DFT results

At the transition-state theory on optB88-vdW//r2SCAN+rVV10 level, (benzene)(1,3-cyclohexadiene)ruthenium adsorbed on a full inhibitor layer of bis(dimethylamino)dimethylsilane (bound by SiMe2(NMe2)2 + H* → SiC4H12N* + C2H7N; 2.1 per nm²) on a-SiO2 with an OH site density of 4.1 sites/nm² (1.45 nm² cell, gas at 10 Pa) (remark: not checked against measurements; one patch of a glass that a learned potential made; the slab has a lower form; with estimated vibrations) shows a log10 of the equilibrium fractional coverage by the intact molecule, ignoring reactions (250 °C) of -4.9.